Relaxed structures from a DFT study of an extra C atom in amorphous Ta50N32O18

They can include metastable forms, forms that only their symmetry keeps from distorting, and reference structures, such as a clean host or a free molecule. Many lattices were held, and may come from another functional. Learned potentials proposed many of the starting structures, and made any amorphous part.

A cell of the glass after its guest was taken out (36 N, 20 O and 56 Ta atoms), relaxed in r2SCAN:
112
Lattice="11.3117 -0.0504 -0.1958 -0.054 11.1777 -0.075 -0.2001 -0.0748 10.9276" pbc="T T T"
N 8.01 3.343 0.006
N 6.944 6.2 0.245
O 3.593 0.888 0.529
Ta 9.699 2.152 0.503
Ta 3.759 4.629 0.498
N 1.337 6.244 0.58
O 0.488 9.342 0.582
Ta 9.851 10.037 0.684
N 5.52 3.839 0.793
Ta 10.885 7.212 0.773
Ta 8.927 5.15 0.954
O 0.367 2.385 1.079
N 4.233 6.641 1.095
Ta 0.416 4.429 1.222
Ta 7.492 7.997 1.186
O 8.019 1.091 1.272
N 3.006 9.517 1.388
Ta 6.591 10.645 1.357
Ta 7.022 2.83 1.752
N 2.451 4.079 1.895
O 10.401 0.479 2.001
N 9.18 6.969 2.097
Ta 3.681 0.086 2.199
Ta 5.707 5.546 2.232
Ta 4.603 8.445 2.193
N 8.369 9.753 2.152
O 5.541 1.18 2.283
Ta 2.466 6.443 2.302
Ta 1.212 9.041 2.592
N 7.649 4.652 2.671
O 1.739 0.178 2.878
Ta 0.48 1.85 3.031
N 6.581 7.357 3.059
Ta 9.782 8.578 3.293
Ta 8.836 0.482 3.362
Ta 9.444 3.623 3.383
N 0.176 3.846 3.478
Ta 3.524 4.208 3.543
N 7.812 2.219 3.782
Ta 0.157 5.867 3.999
Ta 8.306 6.258 4.035
Ta 6.862 9.342 3.959
N 0.133 9.702 4.241
Ta 6.045 1.161 4.349
N 2.316 5.711 4.27
N 4.825 8.717 4.336
O 3.848 0.274 4.361
O 2.104 2.475 4.354
Ta 6.562 3.925 4.403
O 4.691 2.841 4.485
Ta 2.91 7.824 4.647
N 8.802 10.017 4.563
Ta 5.58 6.673 4.893
Ta 1.927 10.556 4.886
N 10.061 7.106 4.968
Ta 10.414 11.053 5.348
Ta 0.377 2.844 5.598
Ta 8.6 2.284 5.818
Ta 3.331 1.877 5.948
N 7.349 7.007 5.914
Ta 0.356 8.299 5.928
Ta 4.666 10.2 5.939
N 5.673 4.804 6.047
Ta 8.706 8.644 6.1
N 6.682 9.582 6.081
N 3.865 6.783 6.204
N 5.33 0.983 6.306
Ta 10.346 5.312 6.321
Ta 1.909 5.563 6.343
N 10.495 1.604 6.549
O 0.812 10.278 6.598
O 9.07 10.641 6.931
Ta 7.566 5.153 7.015
Ta 5.657 2.9 7.053
N 3.403 3.682 7.132
Ta 7.141 0.202 7.183
N 0.562 4.133 7.204
O 9.065 3.75 7.308
Ta 4.486 5.443 7.619
Ta 6.252 8.189 7.584
N 0.794 7.26 7.712
Ta 2.9 7.868 7.691
Ta 2.304 0.196 7.816
N 9.298 6.144 7.917
N 8.245 8.5 8.194
Ta 1.846 3.057 8.438
Ta 10.19 0.635 8.461
N 6.304 6.218 8.496
Ta 10.381 7.998 8.483
Ta 7.88 2.553 8.718
O 10.726 9.878 8.664
O 0.844 1.25 8.771
N 2.454 9.703 8.867
Ta 4.536 9.966 8.906
O 7.978 0.4 9.058
N 5.764 2.509 9.088
Ta 9.951 4.527 9.221
N 9.828 2.44 9.399
Ta 1.15 6.074 9.488
Ta 8.098 6.767 9.527
O 4.366 5.153 9.633
N 2.848 7.184 9.719
Ta 7.329 9.675 9.714
Ta 4.228 1.463 9.798
N 0.6 4.186 9.942
Ta 6.355 4.444 9.851
O 3.04 3.037 10.04
Ta 4.909 7.181 10.119
O 5.656 10.959 10.341
O 10.101 0.318 10.51
Ta 2.071 8.8 10.506
N 8.962 8.333 10.68

A cell of the glass with one added C atom (1 C, 36 N, 20 O and 56 Ta atoms), relaxed in r2SCAN:
113
Lattice="11.3117 -0.0504 -0.1958 -0.054 11.1777 -0.075 -0.2001 -0.0748 10.9276" pbc="T T T"
N 4.229 8.909 -0.094
N 8.04 3.404 0.081
N 7.034 6.148 0.297
N 1.575 6.535 0.278
Ta 9.693 2.181 0.507
Ta 3.837 4.494 0.528
O 0.68 9.301 0.524
Ta 9.988 10.003 0.572
O 3.554 0.659 0.702
Ta 11 7.17 0.759
Ta 8.964 5.131 0.94
O 7.984 1.092 1.011
O 0.388 2.452 1.046
N 5.543 3.757 0.96
Ta 0.545 4.453 0.991
N 4.365 6.443 1.038
Ta 7.694 8.063 1.031
Ta 6.677 10.688 1.536
Ta 7.094 2.758 1.821
Ta 4.986 8.382 1.823
N 2.429 4.311 1.899
O 10.345 0.51 1.974
Ta 2.528 6.635 2.147
N 8.547 9.777 2.068
N 9.381 6.865 2.205
Ta 5.774 5.517 2.337
Ta 3.718 10.94 2.296
O 5.527 1.049 2.371
C 3.07 8.84 2.419
Ta 1.018 9.141 2.647
O 1.705 0.047 2.738
N 7.691 4.619 2.729
Ta 0.426 1.824 2.984
N 6.524 7.436 3.081
Ta 9.743 8.595 3.278
Ta 8.855 0.472 3.413
Ta 9.459 3.555 3.384
N 0.206 3.817 3.49
Ta 3.597 4.306 3.586
Ta -0.021 5.923 3.743
N 7.767 2.17 3.832
N 2.164 5.911 3.995
Ta 8.25 6.248 4.08
Ta 6.752 9.35 4.179
O 1.967 1.933 4.329
N -0.006 9.883 4.26
O 3.897 0.182 4.371
O 4.619 2.814 4.393
Ta 6.007 1.098 4.46
Ta 6.572 3.882 4.49
Ta 2.885 7.924 4.622
N 8.674 9.932 4.612
Ta 1.803 10.874 4.856
Ta 5.386 6.538 5.019
N 9.997 7.15 4.968
N 5.107 8.666 5.298
Ta 10.302 11.086 5.382
Ta 0.392 2.753 5.563
Ta 0.343 8.366 5.734
Ta 8.635 2.426 5.863
Ta 2.172 5.21 5.913
N 7.311 6.962 5.871
Ta 3.224 2.079 5.956
N 5.672 4.793 6.172
Ta 8.715 8.568 6.189
Ta 4.421 10.37 6.209
N 3.606 6.746 6.253
N 5.16 1.165 6.351
Ta 10.577 5.553 6.457
N 10.485 1.641 6.595
O 0.793 10.294 6.58
Ta 7.271 0.202 6.945
Ta 7.628 5.162 7.006
O 9.081 10.597 6.967
N 0.705 4.185 7.061
Ta 5.691 2.916 7.172
N 3.488 3.701 7.249
O 9.272 3.953 7.199
Ta 6.151 8.193 7.26
Ta 2.564 8.149 7.487
N 0.52 7.278 7.57
Ta 4.336 5.515 7.76
N 5.815 10.219 7.796
Ta 2.195 0.184 7.876
N 9.243 6.298 7.902
N 8.065 8.564 8.231
Ta 10.152 0.695 8.449
Ta 1.85 3.1 8.416
N 6.222 6.352 8.465
Ta 10.303 8.111 8.55
O 10.721 9.941 8.662
O 0.821 1.325 8.831
Ta 7.727 2.303 8.788
N 2.193 9.615 8.934
O 7.992 0.283 9.058
N 3.125 6.951 9.092
Ta 4.282 9.983 9.142
N 5.703 2.501 9.238
Ta 9.91 4.568 9.159
Ta 1.214 6.076 9.157
N 9.705 2.488 9.356
Ta 8.034 6.793 9.537
Ta 7.079 9.689 9.62
O 4.512 5.056 9.741
N 0.566 4.232 9.882
Ta 6.454 4.418 9.908
Ta 4.193 1.412 10.05
O 2.963 2.994 10.139
Ta 5.054 7.164 10.145
O 10.151 0.368 10.511
Ta 2.108 8.385 10.511
O 5.625 11.03 10.457
N 9.265 8.22 10.588

A cell of the glass after its guest was taken out (36 N, 20 O and 56 Ta atoms), relaxed in r2SCAN:
112
Lattice="11.3117 -0.0504 -0.1958 -0.054 11.1777 -0.075 -0.2001 -0.0748 10.9276" pbc="T T T"
N 4.197 8.935 -0.064
N 8.031 3.364 0.05
N 6.965 6.157 0.31
N 1.477 6.517 0.3
Ta 9.714 2.182 0.49
Ta 3.804 4.484 0.54
O 0.63 9.285 0.51
O 3.61 0.726 0.632
Ta 9.97 10.03 0.557
Ta 10.893 7.192 0.689
O 0.382 2.455 1.032
N 5.524 3.773 0.966
Ta 0.49 4.481 1.029
Ta 8.935 5.154 0.974
N 4.287 6.448 1.05
O 8.059 1.1 1.193
Ta 7.501 8.058 1.172
Ta 6.66 10.661 1.466
Ta 7.077 2.797 1.819
N 2.384 4.251 1.879
Ta 4.592 8.535 1.88
O 10.442 0.464 1.964
N 8.551 9.783 2.034
N 9.24 6.951 2.124
Ta 2.465 6.565 2.153
Ta 5.703 5.56 2.349
Ta 3.831 0.005 2.375
O 5.587 1.143 2.365
Ta 1.177 9.069 2.581
N 7.649 4.656 2.726
O 1.814 0.034 2.771
Ta 0.517 1.818 2.952
N 6.408 7.48 3.092
Ta 9.805 8.589 3.239
Ta 8.846 0.459 3.328
Ta 9.444 3.587 3.371
N 0.173 3.828 3.43
Ta 3.468 4.211 3.619
N 7.775 2.182 3.812
Ta 0.084 5.852 3.88
O 2.133 2.314 4.132
N 2.227 5.861 4.062
Ta 8.254 6.275 4.056
Ta 6.746 9.352 4.157
N 0.09 9.786 4.207
O 3.868 0.274 4.475
Ta 6.042 1.107 4.477
O 4.683 2.846 4.48
Ta 6.571 3.917 4.477
N 8.71 9.966 4.537
Ta 2.899 7.867 4.67
N 10.014 7.115 4.939
Ta 1.898 10.613 4.865
Ta 5.442 6.558 5.035
N 5.135 8.664 5.321
Ta 10.359 11.071 5.297
Ta 0.431 2.79 5.496
Ta 8.664 2.375 5.804
Ta 0.339 8.334 5.78
Ta 3.231 2.013 5.899
N 7.346 6.967 5.892
Ta 2.146 5.198 6.026
Ta 8.727 8.603 6.102
N 5.657 4.813 6.169
Ta 4.452 10.356 6.245
N 3.652 6.736 6.303
N 5.205 1.132 6.39
N 10.527 1.626 6.514
Ta 10.559 5.519 6.479
O 0.766 10.289 6.574
O 9.102 10.618 6.892
Ta 7.278 0.226 6.967
Ta 7.598 5.162 7.048
Ta 5.665 2.927 7.13
N 0.674 4.15 7.097
N 3.488 3.66 7.255
O 9.173 3.855 7.257
Ta 6.174 8.185 7.282
Ta 2.579 8.101 7.53
N 0.507 7.251 7.604
Ta 4.35 5.485 7.776
N 5.867 10.198 7.831
Ta 2.201 0.124 7.864
N 9.222 6.228 7.935
N 8.097 8.531 8.166
Ta 10.163 0.693 8.418
Ta 1.851 3.061 8.409
N 6.199 6.362 8.482
Ta 10.257 8.086 8.532
Ta 7.822 2.415 8.702
O 10.67 9.929 8.655
O 0.831 1.294 8.8
N 2.224 9.613 8.947
O 8.027 0.345 9.025
N 5.769 2.482 9.177
Ta 9.906 4.571 9.209
Ta 1.187 6.045 9.182
N 3.092 6.929 9.176
Ta 4.306 9.959 9.159
N 9.771 2.487 9.364
Ta 8.013 6.79 9.547
Ta 7.213 9.687 9.651
O 4.511 5.037 9.756
N 0.583 4.206 9.905
Ta 6.445 4.41 9.913
Ta 4.231 1.436 9.98
O 2.983 2.987 10.105
Ta 5.048 7.175 10.207
O 5.7 10.997 10.442
O 10.15 0.383 10.485
N 9.038 8.326 10.58
Ta 2.083 8.357 10.564

A cell of the glass after its guest was taken out (36 N, 20 O and 56 Ta atoms), relaxed in r2SCAN:
112
Lattice="11.3117 -0.0504 -0.1958 -0.054 11.1777 -0.075 -0.2001 -0.0748 10.9276" pbc="T T T"
N 8.022 3.355 0.039
N 6.985 6.175 0.304
N 1.516 6.525 0.301
Ta 9.691 2.163 0.509
Ta 3.808 4.612 0.503
O 0.577 9.239 0.506
Ta 10.003 10.028 0.544
O 3.573 0.869 0.57
Ta 10.904 7.183 0.673
N 5.51 3.808 0.911
Ta 8.95 5.133 0.97
N 4.267 6.643 1.03
O 0.362 2.412 1.07
Ta 0.485 4.415 1.068
O 7.994 1.095 1.224
Ta 7.538 8.012 1.265
N 3.044 9.365 1.436
Ta 6.643 10.597 1.373
Ta 7.032 2.81 1.796
O 10.366 0.48 1.931
N 2.426 4.199 1.878
N 8.543 9.807 1.991
Ta 2.422 6.49 2.137
N 9.287 6.927 2.138
Ta 3.73 -0.027 2.197
Ta 4.731 8.415 2.197
O 5.546 1.106 2.308
Ta 5.737 5.585 2.279
Ta 1.159 9.071 2.587
O 1.728 0.089 2.711
N 7.646 4.646 2.718
Ta 0.422 1.775 3.021
N 6.595 7.361 3.171
Ta 9.773 8.606 3.225
Ta 8.797 0.45 3.318
Ta 9.427 3.571 3.371
N 0.181 3.774 3.493
Ta 3.581 4.275 3.549
N 7.75 2.184 3.8
Ta 0.071 5.816 3.91
N 2.217 5.79 4.057
Ta 8.298 6.253 4.084
Ta 6.775 9.284 4.197
N 0.089 9.796 4.202
O 3.931 0.168 4.283
O 1.977 1.966 4.349
N 4.707 8.737 4.344
Ta 5.996 1.103 4.416
O 4.655 2.821 4.431
Ta 6.555 3.92 4.468
N 8.736 9.993 4.548
Ta 2.864 7.802 4.587
Ta 1.896 10.764 4.788
N 10.052 7.134 4.943
Ta 5.518 6.667 5
Ta 10.378 11.085 5.293
Ta 0.405 2.838 5.562
Ta 8.645 2.374 5.804
Ta 0.373 8.354 5.772
N 7.413 6.96 5.924
Ta 3.24 2.057 5.97
Ta 2.188 5.16 6.034
Ta 4.559 10.175 6.035
Ta 8.771 8.616 6.103
N 5.684 4.805 6.157
N 3.721 6.741 6.224
N 5.193 1.064 6.338
N 10.523 1.636 6.535
Ta 10.632 5.585 6.534
O 0.821 10.318 6.533
O 9.106 10.627 6.885
Ta 7.254 0.207 6.951
Ta 7.627 5.137 7.048
Ta 5.682 2.889 7.104
N 0.7 4.185 7.166
N 3.501 3.675 7.283
O 9.184 3.833 7.261
Ta 6.283 8.117 7.387
Ta 2.695 8.098 7.493
N 0.57 7.306 7.633
Ta 4.424 5.514 7.719
Ta 2.285 0.14 7.847
N 5.883 10.132 7.788
N 9.254 6.205 7.957
N 8.203 8.538 8.171
Ta 10.181 0.689 8.414
Ta 1.857 3.048 8.456
N 6.284 6.239 8.508
Ta 10.309 8.096 8.545
O 10.711 9.939 8.639
Ta 7.835 2.419 8.69
O 0.853 1.255 8.793
O 8.002 0.34 8.997
N 2.296 9.611 8.995
N 5.78 2.52 9.149
Ta 4.374 9.976 9.101
Ta 9.928 4.557 9.23
Ta 1.197 6.059 9.221
N 3.102 6.987 9.245
N 9.784 2.482 9.373
Ta 8.056 6.812 9.556
Ta 7.194 9.669 9.631
O 4.51 5.064 9.709
Ta 4.241 1.49 9.904
N 0.605 4.21 9.945
Ta 6.456 4.436 9.903
O 3.005 3.028 10.11
Ta 5.08 7.201 10.132
O 5.629 11.059 10.408
O 10.13 0.374 10.47
N 9.03 8.34 10.6
Ta 2.264 8.413 10.557

A cell of the glass after its guest was taken out (36 N, 20 O and 56 Ta atoms), relaxed in r2SCAN:
112
Lattice="11.3117 -0.0504 -0.1958 -0.054 11.1777 -0.075 -0.2001 -0.0748 10.9276" pbc="T T T"
N 7.998 3.336 0.007
N 6.954 6.187 0.266
O 3.546 0.892 0.547
Ta 9.685 2.169 0.52
Ta 3.784 4.64 0.469
N 1.346 6.435 0.47
O 0.472 9.306 0.57
Ta 9.841 10.057 0.612
Ta 10.842 7.221 0.724
N 5.512 3.855 0.847
Ta 8.917 5.138 0.959
O 0.372 2.396 1.064
N 4.262 6.635 1.06
O 7.983 1.091 1.245
Ta 0.427 4.433 1.17
Ta 7.491 8.004 1.196
Ta 6.595 10.634 1.335
N 3.003 9.422 1.417
Ta 7.012 2.827 1.764
N 2.452 4.19 1.877
O 10.334 0.479 1.964
N 9.19 6.964 2.09
N 8.396 9.773 2.122
Ta 3.71 0.013 2.178
Ta 2.434 6.491 2.187
Ta 4.67 8.431 2.156
O 5.542 1.153 2.261
Ta 5.727 5.574 2.263
Ta 1.161 9.082 2.617
O 1.706 0.097 2.721
N 7.651 4.646 2.687
Ta 0.422 1.79 3.004
N 6.609 7.369 3.072
Ta 9.452 3.595 3.347
Ta 9.778 8.588 3.255
Ta 8.784 0.47 3.374
N 0.211 3.801 3.477
Ta 3.599 4.289 3.528
N 7.794 2.22 3.808
Ta 0.144 5.807 4.02
Ta 8.352 6.252 4.045
Ta 6.871 9.327 3.992
N 2.292 5.815 4.112
O 3.939 0.195 4.245
N 0.096 9.777 4.231
N 4.778 8.779 4.306
Ta 6.01 1.144 4.382
O 1.966 1.977 4.365
O 4.648 2.845 4.434
Ta 6.559 3.92 4.428
Ta 2.899 7.825 4.613
N 8.76 9.991 4.598
Ta 1.901 10.793 4.776
Ta 5.626 6.785 4.925
N 10.122 7.131 4.958
Ta 10.39 11.089 5.316
Ta 0.421 2.875 5.569
Ta 8.676 2.402 5.831
N 7.48 6.894 5.935
Ta 0.447 8.355 5.855
Ta 3.274 2.07 5.965
Ta 4.596 10.206 5.973
N 5.776 4.749 6.109
Ta 2.207 5.233 6.096
N 3.922 6.771 6.141
Ta 8.804 8.571 6.093
N 5.206 1.052 6.286
O 0.837 10.346 6.528
N 10.553 1.645 6.55
Ta 10.646 5.581 6.577
Ta 7.305 0.168 6.871
O 9.148 10.598 6.915
Ta 7.691 5.081 7.035
Ta 5.761 2.832 7.106
O 9.357 3.922 7.177
N 0.751 4.198 7.184
N 3.512 3.639 7.293
Ta 6.311 8.062 7.388
Ta 4.544 5.441 7.609
Ta 2.828 7.812 7.632
N 0.604 7.298 7.714
N 5.918 10.08 7.717
Ta 2.307 0.131 7.821
N 9.273 6.208 7.998
N 8.21 8.526 8.151
Ta 10.188 0.68 8.412
Ta 1.848 3.005 8.475
N 6.3 6.207 8.495
Ta 10.32 8.116 8.562
O 10.755 9.94 8.644
O 0.869 1.237 8.793
Ta 7.761 2.291 8.799
N 2.28 9.605 8.898
O 7.994 0.28 8.98
Ta 4.362 9.924 8.987
N 5.736 2.511 9.178
Ta 9.905 4.533 9.241
N 9.742 2.467 9.357
Ta 1.1 6.055 9.368
Ta 8.037 6.79 9.531
O 4.418 5.1 9.614
N 2.875 7.038 9.609
Ta 7.199 9.646 9.63
Ta 4.196 1.456 9.855
Ta 6.402 4.454 9.88
N 0.599 4.193 9.973
O 3.002 3.021 10.096
Ta 4.923 7.172 10.076
O 5.593 11.001 10.349
O 10.098 0.352 10.482
Ta 2.1 8.606 10.54
N 8.993 8.346 10.591

A cell of the glass after its guest was taken out (36 N, 20 O and 56 Ta atoms), relaxed in r2SCAN:
112
Lattice="11.3117 -0.0504 -0.1958 -0.054 11.1777 -0.075 -0.2001 -0.0748 10.9276" pbc="T T T"
N 8.025 3.375 0.092
N 1.554 6.651 0.245
N 7.033 6.142 0.334
O 3.613 0.842 0.517
Ta 9.683 2.164 0.535
Ta 3.816 4.473 0.491
O 0.528 9.247 0.537
Ta 10.939 7.222 0.702
Ta 9.963 10.037 0.672
N 5.539 3.794 0.94
Ta 0.497 4.398 1.028
Ta 8.975 5.111 0.99
N 4.289 6.534 1.047
O 0.362 2.414 1.11
Ta 7.595 7.977 1.193
O 8.002 1.077 1.263
Ta 6.617 10.619 1.433
N 3.01 9.316 1.485
Ta 7.061 2.785 1.854
N 2.41 4.224 1.877
O 10.347 0.494 1.992
Ta 3.685 -0.02 2.135
Ta 2.424 6.5 2.079
Ta 4.746 8.413 2.102
N 8.44 9.747 2.147
N 9.399 6.864 2.22
O 5.542 1.117 2.306
Ta 5.721 5.525 2.319
Ta 1.118 9.074 2.617
O 1.687 0.072 2.697
N 7.659 4.638 2.758
Ta 0.401 1.79 3.059
N 6.631 7.332 3.086
Ta 9.771 8.603 3.307
Ta 8.849 0.482 3.424
Ta 9.426 3.557 3.455
N 0.18 3.769 3.555
Ta 3.551 4.292 3.568
Ta -0.046 5.882 3.766
N 7.755 2.178 3.866
N 2.128 5.796 3.998
Ta 6.827 9.297 4.013
Ta 8.269 6.245 4.122
O 3.888 0.162 4.215
N 4.785 8.667 4.285
N 0.074 9.804 4.302
Ta 5.954 1.183 4.412
O 1.932 1.864 4.401
O 4.573 2.827 4.458
Ta 6.535 3.914 4.501
Ta 2.893 7.77 4.529
N 8.738 9.971 4.593
Ta 1.879 10.78 4.785
Ta 5.476 6.65 5.05
N 9.963 7.168 5.002
Ta 10.323 11.046 5.408
Ta 0.364 2.726 5.625
Ta 0.356 8.263 5.735
Ta 8.556 2.267 5.897
N 7.311 7.027 5.94
Ta 4.58 10.175 5.853
Ta 3.205 2.043 6.004
Ta 2.133 5.168 5.961
N 6.589 9.582 6.11
N 5.638 4.851 6.187
N 3.574 6.75 6.241
Ta 8.639 8.669 6.162
N 5.148 1.064 6.334
Ta 10.568 5.527 6.48
N 10.453 1.602 6.631
O 1.208 9.955 6.66
O 8.911 10.717 6.947
Ta 7.6 5.177 7.031
Ta 5.626 2.956 7.12
N 0.652 4.157 7.133
N 3.475 3.73 7.237
Ta 6.843 0.192 7.302
O 9.11 3.8 7.316
Ta 2.709 8.398 7.329
N 0.539 7.245 7.583
Ta 6.211 8.222 7.633
Ta 4.313 5.583 7.761
Ta 2.159 0.209 7.884
N 9.256 6.217 7.94
N 8.187 8.554 8.246
Ta 1.887 3.14 8.429
Ta 10.111 0.689 8.472
Ta 10.331 8.124 8.492
O 10.75 9.981 8.543
N 6.277 6.252 8.553
Ta 7.903 2.583 8.738
O 0.884 1.32 8.866
Ta 4.583 10.035 8.938
N 2.448 9.756 9.043
O 7.944 0.448 9.105
N 5.803 2.579 9.145
N 3.156 7.114 9.09
Ta 9.995 4.601 9.21
Ta 1.256 6.141 9.182
N 9.835 2.503 9.438
Ta 8.104 6.789 9.572
Ta 4.373 1.365 9.809
O 4.472 5.122 9.754
Ta 7.348 9.709 9.768
Ta 6.431 4.447 9.904
N 0.675 4.278 9.953
O 3.082 2.966 10.056
Ta 5.099 7.175 10.218
O 5.705 10.979 10.44
O 10.131 0.335 10.517
Ta 2.379 8.469 10.484
N 9.07 8.34 10.634

A cell of the glass after its guest was taken out (36 N, 20 O and 56 Ta atoms), relaxed in r2SCAN:
112
Lattice="11.3117 -0.0504 -0.1958 -0.054 11.1777 -0.075 -0.2001 -0.0748 10.9276" pbc="T T T"
N 4.295 8.945 -0.018
N 8.025 3.379 0.095
N 1.515 6.555 0.233
N 7.019 6.156 0.365
Ta 9.714 2.203 0.525
Ta 3.803 4.411 0.531
O 0.694 9.271 0.48
O 3.606 0.676 0.578
Ta 10.061 10.048 0.593
Ta 10.925 7.19 0.651
N 5.537 3.784 0.988
Ta 0.51 4.47 0.976
Ta 8.948 5.149 1.013
O 0.389 2.472 1.064
N 4.29 6.434 1.093
O 8.064 1.118 1.264
Ta 7.562 8.042 1.298
Ta 6.711 10.637 1.508
Ta 7.084 2.795 1.877
N 2.374 4.23 1.877
O 10.451 0.518 1.991
Ta 4.514 8.513 2.03
N 8.638 9.829 2.028
Ta 2.426 6.525 2.107
N 9.392 6.877 2.222
Ta 3.766 0.075 2.324
O 5.568 1.15 2.379
Ta 5.681 5.521 2.391
Ta 1.144 9.064 2.571
O 1.776 0.063 2.774
N 7.644 4.662 2.783
Ta 0.503 1.862 2.998
N 6.512 7.366 3.117
Ta 9.796 8.608 3.257
Ta 8.895 0.47 3.366
Ta 9.424 3.587 3.448
N 0.143 3.846 3.508
Ta 3.415 4.196 3.652
Ta -0.056 5.924 3.752
N 7.789 2.173 3.885
N 2.111 5.837 4.023
Ta 8.231 6.268 4.136
Ta 6.68 9.308 4.057
O 2.109 2.31 4.188
N 0.062 9.813 4.241
O 3.799 0.285 4.437
N 4.713 8.703 4.373
Ta 6.008 1.194 4.476
Ta 6.527 3.926 4.529
N 8.69 9.977 4.541
O 4.636 2.854 4.566
Ta 2.859 7.835 4.557
Ta 1.867 10.593 4.849
N 9.906 7.186 5.006
Ta 5.422 6.631 5.104
Ta 10.321 11.012 5.402
Ta 0.373 2.734 5.549
Ta 0.268 8.308 5.756
Ta 3.224 1.933 5.944
Ta 8.572 2.257 5.892
Ta 2.119 5.2 5.982
N 7.263 7.032 5.95
Ta 4.553 10.197 5.987
Ta 8.595 8.684 6.141
N 5.638 4.854 6.222
N 6.574 9.604 6.176
N 3.577 6.748 6.273
N 5.187 1.042 6.414
Ta 10.54 5.53 6.484
N 10.476 1.586 6.59
O 0.883 10.184 6.613
O 8.93 10.697 6.938
Ta 5.598 2.952 7.129
N 0.65 4.135 7.08
Ta 7.574 5.189 7.07
N 3.466 3.686 7.213
Ta 6.918 0.215 7.32
O 9.098 3.81 7.308
Ta 2.613 8.257 7.392
N 0.53 7.266 7.574
Ta 6.191 8.25 7.694
Ta 4.272 5.528 7.8
Ta 2.161 0.152 7.902
N 9.221 6.235 7.935
N 8.172 8.559 8.263
Ta 1.88 3.101 8.398
Ta 10.107 0.704 8.466
Ta 10.288 8.098 8.506
N 6.234 6.274 8.574
O 10.682 9.963 8.619
Ta 7.893 2.587 8.749
O 0.859 1.299 8.819
N 2.341 9.65 8.953
O 7.975 0.442 9.124
N 5.787 2.51 9.149
Ta 1.23 6.071 9.139
N 3.117 7.029 9.085
Ta 9.953 4.615 9.209
Ta 4.442 9.938 9.154
N 9.826 2.519 9.424
Ta 8.069 6.797 9.599
O 4.467 5.093 9.796
Ta 7.358 9.721 9.81
Ta 4.343 1.328 9.896
N 0.647 4.228 9.884
Ta 6.424 4.426 9.923
O 3.053 2.926 10.073
Ta 5.106 7.168 10.325
O 10.184 0.404 10.512
Ta 2.185 8.387 10.534
O 5.737 10.954 10.497
N 9.063 8.341 10.644

A cell of the glass with one added C atom (1 C, 36 N, 20 O and 56 Ta atoms), relaxed in r2SCAN:
113
Lattice="11.3117 -0.0504 -0.1958 -0.054 11.1777 -0.075 -0.2001 -0.0748 10.9276" pbc="T T T"
N 9.08 8.374 -0.126
N 8.009 3.259 0.028
C 5.955 9.05 0.139
N 7.027 6.152 0.302
Ta 3.811 4.704 0.406
N 1.216 6.318 0.44
O 3.318 1.162 0.561
Ta 9.692 2.082 0.604
O 0.299 9.318 0.677
N 5.488 3.817 0.844
Ta 10.833 7.223 0.839
Ta 9.691 10.06 0.798
Ta 8.955 5.06 0.962
N 4.306 6.68 1.027
O 0.365 2.357 1.073
Ta 0.4 4.397 1.164
Ta 7.482 7.926 1.243
N 2.906 9.612 1.153
O 7.958 1.029 1.327
Ta 6.394 10.692 1.458
N 2.414 4.316 1.695
Ta 6.979 2.794 1.792
Ta 4.478 8.601 2.042
Ta 3.509 0.242 2.146
O 10.294 0.502 2.098
Ta 2.412 6.527 2.062
N 9.215 6.924 2.197
Ta 5.722 5.586 2.276
N 8.234 9.731 2.29
O 5.466 1.197 2.394
Ta 1.124 9.055 2.63
N 7.617 4.616 2.688
O 1.623 0.012 2.839
Ta 0.545 1.797 3.093
N 6.618 7.304 3.13
O 2.633 2.251 3.276
Ta 9.392 3.572 3.373
Ta 3.503 4.186 3.404
Ta 9.725 8.601 3.398
Ta 8.639 0.463 3.483
N 0.176 3.793 3.47
Ta 0.054 5.854 3.823
N 7.608 2.186 3.871
N 2.212 5.756 3.937
Ta 6.786 9.275 3.992
Ta 8.265 6.223 4.072
N 4.731 8.682 4.218
N 0.054 9.785 4.247
O 3.84 0.176 4.295
O 4.729 2.9 4.463
Ta 6.539 3.95 4.483
Ta 2.868 7.805 4.501
Ta 5.796 1.036 4.599
N 10.138 7.079 4.883
N 8.618 10.044 4.866
Ta 1.931 10.609 4.864
Ta 5.545 6.794 5.065
Ta 2.966 2.2 5.413
Ta 10.405 11.085 5.399
Ta 0.156 2.899 5.589
Ta 0.45 8.347 5.836
Ta 8.479 2.264 5.893
Ta 2.167 5.124 5.889
Ta 4.734 10.068 5.925
N 3.641 6.61 6.032
N 7.525 6.856 5.975
N 5.732 4.785 6.12
Ta 8.915 8.457 6.194
N 4.512 1.085 6.478
Ta 10.823 5.842 6.468
N 10.495 1.593 6.638
O 0.908 10.426 6.593
Ta 7.544 10.987 6.678
N 3.43 3.714 6.996
Ta 5.456 2.81 7.05
N 0.601 4.229 7.146
Ta 7.63 5.007 7.101
O 9.495 10.457 7.16
Ta 6.43 8.067 7.427
O 8.952 3.504 7.487
Ta 2.715 0.382 7.633
Ta 4.544 5.541 7.593
N 0.965 7.296 7.584
Ta 3.125 8.001 7.657
N 5.988 10.157 7.743
N 9.4 5.924 7.974
N 8.465 8.327 8.24
Ta 1.922 3.147 8.277
N 6.414 6.186 8.548
Ta 10.588 7.894 8.548
Ta 10.553 0.559 8.566
O 1.058 1.208 8.747
Ta 7.811 2.253 8.723
N 2.677 9.858 8.762
O 7.903 0.24 8.965
N 5.762 2.497 9.062
O 0.001 9.768 9.114
Ta 10.012 4.298 9.21
Ta 4.717 10.027 9.275
N 9.807 2.274 9.429
Ta 1.28 6.155 9.353
O 4.454 5.211 9.594
Ta 8.261 6.651 9.588
Ta 7.441 9.555 9.604
N 2.862 7.442 9.712
Ta 4.188 1.645 9.893
O 3.009 3.209 9.948
N 0.579 4.246 9.874
Ta 6.434 4.429 9.868
Ta 4.978 7.264 9.98
Ta 1.704 9.052 10.258
O 10.116 0.199 10.531
O 5.428 0.289 10.701
